Computed values

PdPt5Yb2 in I4/mmm; DFT-PBEsol; bulk modulus B 184 GPa
BaIr2In9 in P6/mmm, Co substituting for Ir, 1 in 4; BLYP (remark: doubtful: it includes the strain energy of another functional's geometry); substitution energy 0.84 eV
Fe3Pt in R-3m, (0001) surface, 3.4 Å film; DFT-HSE06; vacuum work function 4.16 eV
CaCu2GeS4 in I-42m, (100) facet, 14.5 Å film; PBEsol+D3(BJ) (remark: doubtful: it includes the strain energy of another functional's geometry); surface energy γ 1.01 J/m2
Ca5Mg4Y in P4/mmm, neutral vacancy on the yttrium sublattice (V_Y), 40-atom cell; DFT-HSE06; density of states within about 0.4 eV of the Fermi energy 0.809 states/eV per atom
AgRhGeS4 in Imma; DD-r²SCANH; computed maximum bandgap in the neighbourhood of the Fermi energy 1.476 eV; computed ε(lowest unoccupied) − ε(highest occupied) 1.476 eV
Si8Ge3Sn5 in P1, neutral Si vacancy (site 6 of 8), 32-atom cell, from the pure elements; DFT-PBEsol (remark: doubtful: a label or description may not fit the structure that was computed); defect formation energy 1.27 eV
CrHf2N3 in Immm, (001) facet, 9.2 Å film; PBEsol+SOC; magnetization M 0.50 μB per atom
1T-NbTe2 in P-3m1, Ti substituting for Nb, 1 in 9; r²SCAN+D3(BJ); substitution energy -0.98 eV
ordered LaP0.8As0.2, film, in (001) orientation,, about 11 Å thick ({110} on the underlying cubic axes), with Ce for the outermost La; DFT-HSE06; density of states within about 0.2 eV of the Fermi energy 0.225 states/eV per atom; degree of spin polarisation around E_F 13.01 %; maximum site-projected spin moment 0.978 Bohr magnetons
Al6As5P in C222, tellurium dopant on an arsenic site (Te_As) (site 1 of 3), 1 in 10; LMBJ; computed maximum bandgap in the neighbourhood of the Fermi energy 1.805 eV; computed ε(lowest unoccupied) − ε(highest occupied) 0.000 eV
ordered Ba0.5Sr0.5NiZnGe2 in C222; SevenNet-0 (machine-learned potential); E_f -0.44 eV per atom